Simulation summary

Within hybrid DFT (HSE06), rhombohedral ordered Sc$_{0.4}$Ga$_{0.2}$Al$_{0.4}$N [R3m] is found to have a theoretical direct band gap of 2.749 eV.